[a mean-field microkinetic model on rev-vdW-DF2 (worse than guessing on published processes)] thermal Mo ALD on Mo(321) from cyclopentadienylmolybdenum dicarbonyl nitrosyl followed by N2H4, doses: 10 Pa for 2 s then 100 Pa for 10 s, with 5 s purges (remark: this model missed its lab check; every site acts as a step edge in the model; the model has no sink for the precursor's carbon, so any that stays limits growth; saturation is unsure, as dense layers rebuild the surface; self-limited growth, with solid C favoured): net number of Mo atoms deposited per unit area per cycle at 400 °C = 0.87 atoms/nm²
[a mean-field microkinetic model on optB88-vdW//rev-vdW-DF2 (worse than guessing on published processes)] thermal ALD of MoSi2 on Si-terminated tetragonal MoSi2(112) from Mo(N(CH3)2)4, then SiH3CH3, doses: 10 Pa for 2 s then 100 Pa for 10 s, with 5 s purges (remark: this model missed its lab check; growth from the precursor alone may be false; the model has no sink for the precursor's carbon, so any that stays limits growth; saturation is unsure, as dense layers rebuild the surface; no growth of MoSi2, with solid C favoured; that may be false, as this functional puts deposition too far uphill): net number of Mo atoms deposited per unit area per cycle at 400 °C = 0.0051 atoms/nm², net number of Si atoms deposited per unit area per cycle at 400 °C = 0.010 atoms/nm²